DFT results

## Nb2WZn (P4/mmm, no. 123)
r2SCAN+SOC results
volume: 16.5 Å³/atom